Simulation summary

At the HSE06 hybrid DFT level, MnPbSeTe [P4mm] (remark: not the ground state) shows a net magnetic moment of 1.25 μB per atom.
According to SG4, MgAg2SiTe4 [I-42m] (-3% biaxial strain in the (100) plane, other dimensions held) (remark: without LO-TO splitting) has a highest zone-center phonon frequency of 370 cm⁻¹.
At the r2SCAN meta-GGA level, Sn2Ge3 [C2/m] shows a mean distance from Ge to its 4 nearest neighbours of 2.559 Å.
According to HSE06+D3(BJ), HfZrTiSe6 [P312] (P = 0.5 GPa) has a theoretical band gap of 0.30 eV.
According to HSE06+D3(BJ), Al2Ge [P-3m1] (remark: without LO-TO splitting) has a highest zone-center phonon frequency of 256 cm⁻¹.
According to r2SCAN meta-GGA, AgTlI2 [I4/mcm] (P = 2 GPa) has a lowest optical phonon at the zone centre (negative if imaginary) of 25.40 cm⁻¹.
According to mTASK, CaMg2NAs [P4/mmm] has an onset of strong absorption (10 per μm) of 2.666 eV, a reflectance at 589 nm of 23.48 %, a refractive index at 589 nm of 2.861, an extinction coefficient at 589 nm of 0.216, a refractive index at 193 nm of 1.968 and an extinction coefficient at 193 nm of 1.856.
According to DD-RSH-CAM, RbTlIn2Cl4 [P2/m] (+1.2% biaxial strain in the (010) plane) has a theoretical smallest direct gap of 3.811 eV.
According to GGA-PBEsol, MgZnAl [P-62m] has a volume of 17.5 Å³ per atom.
At the optPBE-vdW level, LiSc2TaO6 [R3] ((0001)-plane biaxial strain: +2.25%) shows an energy relative to the unstrained cell of 10.52 meV/atom and a mean in-plane stress, positive in tension of 6.459 GPa.
At the SevenNet-l3i5 (machine-learned potential) level, ScPt2Ni [P4/mmm] shows a lowest optical phonon at the zone centre (negative if imaginary) of 99.99 cm⁻¹.
According to PET-MAD-S 1.6+D3(BJ) (machine-learned potential), SrN3Br [P21/m] has a bulk modulus of 43 GPa.
According to HSE06 hybrid DFT, MgCd2ZnO4 [R3m] (applied [0001]–[11-20] shear of +5.4%) has a lowest optical phonon at the zone centre (negative if imaginary) of 32.30 cm⁻¹.
According to EAM (force field), Fe2Pd4CuPt [Cmmm] (at 16 GPa) has a volume of 12.6 Å³ per atom.
At the SevenNet-l3i5 (machine-learned potential) level, Al2S3 (aluminium sulphide) [Imm2] shows a volume of 22.3 Å³ per atom.
According to WC, Mg3ZnO4 [P-43m] (at 4 GPa) has a theoretical band gap of 2.81 eV.
At the DD-PBE0 level, Lu3TaO7 [C2221] shows a theoretical band gap of 5.61 eV.
According to r2SCAN meta-GGA, Mg4Hg2Te3S3 [P1] has a volume of 28.7 Å³ per atom.
At the GGA-PBEsol level, KAg2PSe4 [I-42m] (remark: doubtful: the gap is so narrow that the bands may be inverted) shows a mean electron effective mass of 0.15 electron masses.
At the GGA-PBEsol level, Y3Sc2Ga2N7 [R-3m] shows a volume of 12.0 Å³ per atom.
At the GAM level, NaBaLaBr6 [P3] shows a mean electronic relative permittivity of 4.051, a long-wavelength refractive index (mean over directions) of 2.013 and a birefringence (extraordinary less ordinary index) of 0.074.
At the DFT-LDA level, Zr8LiPdAg2 [I4/mmm] (applied [100]–[001] shear of +3%) shows a density of states within about 0.4 eV of the Fermi level of 0.790 states/eV per atom.
According to r2SCAN meta-GGA, Ti3FeRh2 [P4/mmm] has a volume of 14.1 Å³ per atom.
At the HSE06 hybrid DFT level, HfRh2Zn [P4/mmm] shows a theoretical band gap of 0.00 eV.